{"formula": "MgHg3Se3Te", "sg": "P3m1", "xc": "MS0", "volume [Å³/atom]": 29.8}